Simulation summary

With HSE06 hybrid DFT, we obtain for a Ti dopant on an Al site (Ti<sub>Al</sub>) (next to 6 Al and 8 Ru) in Al<sub>3</sub>Ru<sub>2</sub> (I4/mmm, #139) (on 1 of 15 sublattice sites) (remark: doubtful: it includes the strain energy of another functional's geometry) a substitution energy of -0.53 eV.
With r2SCAN meta-GGA, we obtain for BeCuGaS<sub>4</sub>Zn (I-4, #82) a Hill shear modulus of 43.78 GPa, an isotropic Young's modulus in the Voigt–Reuss–Hill (VRH) scheme of 112.7 GPa, a max. Γ phonon freq. (computed cell) of 516.6 1/cm, a Poisson's ratio (Voigt–Reuss–Hill average) of 0.287, a longitudinal wave speed c<sub>L</sub> in a polycrystal of 6.107 km s⁻¹ and a shear sound speed (polycrystalline) of 3.340 km s⁻¹.
Calculations on an AgCl<sub>6</sub>InRb(100) slab (C2, #5) (thickness t = 10.4 Å) with HSE06 hybrid DFT (remark: doubtful: it includes the strain energy of another functional's geometry) yield a surface formation energy of 0.05 J m-2.
With r2SCAN meta-GGA, we obtain for MnAgCuAl (F-43m) (remark: doubtful) a density of states within about 0.4 eV of the Fermi energy of 0.278 states/eV per atom and a spin polarisation of the electronic states near the Fermi level of -22.22 %.
With TM, we obtain for a Fe dopant on a Pt site (Fe<sub>Pt</sub>) in NbPtSi (Pnma, #62) (on 1 of 8 sublattice sites) a density of states within about 0.4 eV of the Fermi energy of 0.541 states/eV per atom.
Calculations on an As dopant on a Te site (As<sub>Te</sub>) (next to 3 Ba, 2 Ca and 1 Sr) in ordered Ba<sub>0.5</sub>Sr<sub>0.25</sub>Ca<sub>0.25</sub>Te (P2/m, #10) (doped with 4.17% arsenic) with optPBE-vdW yield a net magnetic moment of the simulation cell (spin only) of 1.003 μB and a max. atomic spin moment m<sub>s</sub> of 0.284 μB.
With DFT-LDA, we obtain for a neutral C interstitial defect (C<sub>i</sub>) in Ag<sub>5</sub>Al<sub>7</sub> (Pm, #6) (cell size N<sub>atoms</sub> = 24) a density of states within about 0.4 eV of the Fermi energy of 0.299 states/eV per atom.
Calculations on CoGa<sub>3</sub>Ge<sub>2</sub>La<sub>3</sub> (P-62m, #189) with DFT (PBEsol) yield a net spin moment of 0.02 μB/atom.